Si8Ge3C3Sn2 (space group Pm) (at 4.5 GPa) was studied in WC, where its density of electronic states g(E) within roughly 0.4 eV on either side of the Fermi level equals 0.133 states/eV per atom.

Within PBEsol, ZrMnPt2 (space group Pmmm) (-0.5% biaxial strain in the (001) plane) (remark: not the ground state) is found to have a density of electronic states g(E) within roughly 0.4 eV on either side of the Fermi level of 0.851 states/eV per atom, a highest spin moment of any atom of 2.631 μB, an energy relative to the unstrained structure of 0.587 meV atom⁻¹ and a mean in-plane stress σ∥ (positive = tensile) of -1.191 GPa.

Within r2SCAN, NpSi3 (space group P4/mmm) (+2.4% biaxial strain in the (001) plane, other dimensions held) is found to have a density of electronic states g(E) within roughly 0.4 eV on either side of the Fermi level of 0.670 states/eV per atom, a highest spin moment of any atom of 3.051 μB, an energy relative to the unstrained structure of 13.99 meV atom⁻¹ and a mean in-plane stress σ∥ (positive = tensile) of 5.487 GPa.

Within vdW-DF-cx, NiCo2Ir12 (space group I4/m) is found to have a density of electronic states g(E) within roughly 0.4 eV on either side of the Fermi level of 1.155 states/eV per atom, a spin polarization around the Fermi energy of -0.82 % and a highest spin moment of any atom of 0.823 μB.

Within r2SCAN, ordered Zr0.5Ti3.5AuAg (space group I4mm) is found to have a density of electronic states g(E) within roughly 0.4 eV on either side of the Fermi level of 0.679 states/eV per atom.

InCoHf2 (space group P4/mmm) (spins alternating (100) planes) was studied in HISS, where its density of electronic states g(E) within roughly 0.4 eV on either side of the Fermi level equals 0.549 states/eV per atom and its highest spin moment of any atom equals 1.739 μB.

LGSe (LiGaSe2) (space group P4/nmm) (Pccm order with 0% unlike pairs) was studied in r2SCAN+D3(BJ), where its density of electronic states g(E) within roughly 0.4 eV on either side of the Fermi level equals 0.604 states/eV per atom and its energy relative to the Ibam ordering equals 373.3 meV atom⁻¹.

ordered PtSe1.2Te0.8 (space group P-3m1) (+1.5% uniaxial strain along [1-100]) was studied in SOGGA, where its density of electronic states g(E) within roughly 0.4 eV on either side of the Fermi level equals 0.374 states/eV per atom.

NbRu5CoAl5 (space group I-4m2) (at 12 GPa) was studied in r2SCAN+rVV10, where its density of electronic states g(E) within roughly 0.4 eV on either side of the Fermi level equals 0.488 states/eV per atom.

Within PBEsol, Sn12Cu2LaSr (space group I4/mmm) is found to have a density of electronic states g(E) within roughly 0.4 eV on either side of the Fermi level of 0.500 states/eV per atom.

Nb2NiAl3 (space group P63/mmc) (-1.2% biaxial strain in the (10-10) plane) was studied in HSE06, where its density of electronic states g(E) within roughly 0.4 eV on either side of the Fermi level equals 0.287 states/eV per atom.

Within SOGGA, Au2AgCuBa4O8 (space group I4/mmm) is found to have a density of electronic states g(E) within roughly 0.4 eV on either side of the Fermi level of 0.730 states/eV per atom.

RuFeO4 (space group I4_1md) (on the lattice of FeSbO4) was studied in LDA, where its density of electronic states g(E) within roughly 0.4 eV on either side of the Fermi level equals 0.727 states/eV per atom and its highest spin moment of any atom equals 3.142 μB.

Within r2SCAN-L, AgNi8In3 (space group R3m) (at 2.5 GPa) is found to have a density of electronic states g(E) within roughly 0.4 eV on either side of the Fermi level of 1.062 states/eV per atom.

Within PBEsol, Sn2CdPbTeSe3 (space group Fmmm) (remark: doubtful) is found to have a density of electronic states g(E) within roughly 0.4 eV on either side of the Fermi level of 0.148 states/eV per atom.

Within r2SCAN+D3(BJ), ordered Mo0.25W0.75Te2 (space group Cm) is found to have a density of electronic states g(E) within roughly 0.4 eV on either side of the Fermi level of 0.238 states/eV per atom and an energy relative to the Pm ordering of -0.339 meV atom⁻¹.

Within PBEsol, In3Sc5 (space group P6_3/mcm) is found to have a density of electronic states g(E) within roughly 0.4 eV on either side of the Fermi level of 1.187 states/eV per atom and an energy per atom referenced to the P4/mmm structure of -9.28 meV atom⁻¹.

Tl2IrAsO8 (space group Cmmm) was studied in r2SCAN, where its density of electronic states g(E) within roughly 0.4 eV on either side of the Fermi level equals 0.137 states/eV per atom, its spin polarization around the Fermi energy equals 26.77 % and its highest spin moment of any atom equals 0.988 μB.

Within mTASK, Ba2AgKSb2 (space group P-6m2) is found to have a density of electronic states g(E) within roughly 0.4 eV on either side of the Fermi level of 0.166 states/eV per atom.

PdPt2Fe3 (space group Imma) (no spin) was studied in PBEsol, where its density of electronic states g(E) within roughly 0.4 eV on either side of the Fermi level equals 1.988 states/eV per atom and its energy relative to the ferromagnetically initialized state equals 583.9 meV per Fe atom.

WTa4Se10 (space group R3m) was studied in BEEF-vdW, where its density of electronic states g(E) within roughly 0.4 eV on either side of the Fermi level equals 0.540 states/eV per atom.

Within r2SCAN+rVV10, ordered VRhAs0.75P0.25 (space group Pm) (on the lattice of Nb4Rh4As3P) is found to have a density of electronic states g(E) within roughly 0.4 eV on either side of the Fermi level of 0.712 states/eV per atom, a spin polarization around the Fermi energy of 22.40 % and a highest spin moment of any atom of 1.827 μB.

Within rev-vdW-DF2, MoReS4 (space group P-3m1) (at 1.5 GPa) is found to have a density of electronic states g(E) within roughly 0.4 eV on either side of the Fermi level of 0.548 states/eV per atom.

Within r2SCAN+rVV10, Co6VGe6 (space group P6/mmm) (on the lattice of HfCo6Ge6) is found to have a density of electronic states g(E) within roughly 0.4 eV on either side of the Fermi level of 0.663 states/eV per atom, a spin polarization around the Fermi energy of -42.02 % and a highest spin moment of any atom of 2.172 μB.